{"compound": "O3(ads) on surface-fluorinated α-phase Al2O3(0001) with 15.3 bridging F per 100 Å²", "system": "molecularly adsorbed at 0.73 per nm²", "method": "r2SCAN+rVV10", "shortest non-bonded adsorbate O to surface F distance [angstrom]": 2.89, "largest change in oxygen-oxygen bond length on adsorption [angstrom]": 0.001}